DFT results

Calculations on SrCaNi₄F₁₂ (space group C2/m) with hybrid DFT (HSE06) yield an onset of strong absorption (10 per μm) of 9.285 eV, a reflectance at 589 nm of 3.099 %, a refractive index at 589 nm of 1.427, an extinction coefficient at 589 nm of 0.000, a refractive index at 193 nm of 1.541 and an extinction coefficient at 193 nm of 0.017.

Calculations on a 2D form of Hf₂SnSe₆ (space group P3̄1m) (4 layers) with HSE06+D3 yield a theoretical band gap of 0.8 eV.

Calculations on the (100) face of Cd₂ZnS₂Te (space group Imm2) (4.1 Å film) with sX-LDA yield an electron affinity of 3.6 eV.

With r²SCAN+D3(BJ), we obtain for the (100) face of HfTi₂SiO₈ (space group Cmm2) (9.6 Å film) an ionization potential of 7.6 eV.

With TPSS, we obtain for the neutral point defect Va_Ta (site 1 of 3) in Ta₅CN₄ (space group P6̄m2) (40-atom cell, from the pure elements) (remark: doubtful: it includes the strain energy of another functional's geometry) a formation energy of 4.1 eV.

Calculations on the (010) face of V₉Ir (space group C2/m) (4.2 Å film) with hybrid DFT (HSE06) yield a work function of 4.7 eV.

Calculations on a 2D form of MnSbTe (space group P3m1) (2 layers) with r²SCAN+rVV10 (remark: doubtful) yield a work function of 5.0 eV.

With PET-MAD-S 1.6 (machine-learned potential), we obtain for SnCdHg₂Se₄ (space group I4̄2m) a formation energy of -0.3 eV per atom.

Calculations on the (110) face of NaCaCoH₆ (space group F4̄3m) (7.3 Å film) with TASK yield an ionization potential of 4.6 eV.

Calculations on the (010) face of IrSiTe (space group P2₁/c) (9.4 Å film) with HSEsol yield a theoretical smallest direct gap of 0.508 eV.

Calculations on the (100) face of PoGa₂Se₄ (space group I4/m) (11.3 Å film) with DFT (r2SCAN) yield a surface energy of 0.3 J/m².

Calculations on the neutral point defect Va_Lu in potassium lutetium tungstate (KLuW₂O₈) (space group C2/c) (48-atom cell) with hybrid DFT (HSE06) yield a theoretical gap between filled and empty levels of 0.329 eV, a net spin moment of the cell of 1 μB and a largest spin moment on one atom of 0.701 μB.

With r²SCAN+SOC, we obtain for the point defect Zn_Pd (14-fold site) in Pd₅AuIn₃ (space group P6₃/mcm) (1 in 20) (remark: doubtful: it includes the strain energy of another functional's geometry) a substitution energy of 0.2 eV.

Calculations on the neutral point defect La_Sr in SrLaTi₂O₆ (space group Pmn2₁) (40-atom cell, from the pure elements) with MACE-MPA-0 (machine-learned potential) yield a formation energy of -0.4 eV.

Calculations on K₂HfPoO₆ (space group Fm3̄m) with DFT (PBEsol) yield a theoretical widest gap near the Fermi level of 2.475 eV and a theoretical gap between filled and empty levels of 0.576 eV.

With HISS, we obtain for a 2D form of Re₂SSeTe₂ (remark: doubtful: the cell isn't fully relaxed) a theoretical widest gap near the Fermi level of 1.903 eV and a theoretical gap between filled and empty levels of 1.903 eV.